According to MACE-MPA-0 (machine-learned potential), intermetallic TiFeCoSn (F4̄3m, #216) has a lowest optical phonon at the zone centre (negative if imaginary) of 212.9 cm⁻¹.
According to BEEF-vdW, the neutral point defect V_Si (14-fold site) in hafnium molybdenum silicide HfMoSi₄ (P4/mmm, #123) (supercell of 24 atoms) has a density of states within about 0.4 eV of the Fermi level of 0.444 states/eV per atom.
At the DFT-PBEsol level, intermetallic Zr₃Sn (Pmmn, #59) shows a density of states within about 0.4 eV of the Fermi level of 0.928 states/eV per atom.
According to SCAN, intermetallic Fe₆CoPt (P4/mmm, #123) has a net moment of 2.42 μB/atom.
At the DFT-HSE06 level, intermetallic Sc₂Cu₂Zn₃ (C2/m, #12) shows a computed band gap of 0.00 eV.
According to DFT-r2SCAN, intermetallic La₂Sc (R32, #155) has a density of states within about 0.2 eV of the Fermi level of 1.481 states/eV per atom.
At the DFT-HSE06 level, the (110) surface of Ti6C3O2 (C2/m) (4.3 Å film) shows a work function of 3.12 eV.
At the DFT-r2SCAN level, Ni2Cu4Al (R3m) shows an energy of formation of -0.03 eV/atom.